DFT results

rhombohedral Rh$_{2}$S$_{3}$ (rhodium sulfide) in R-3c, (0001)-oriented surface, 10.6 Å slab by GGA-PBE → E$_{vac}$ − E$_{VBM}$ 5.21 eV
monoclinic ordered Ge$_{0.2}$Si$_{0.8}$ in Cm, Sn incorporated on the Ge sublattice (site 2 of 2), substitution level 1/6 by GGA-PBEsol → computed largest energy gap near the Fermi level 0.362 eV, computed E$_{gap}$ (HOMO-LUMO) 0.362 eV; vs measured: Ge0.2Si0.8 (alloy, amorphous): optical gap 1.62 eV (film, hydrogenated (a-Si1-xGex:H), glow discharge)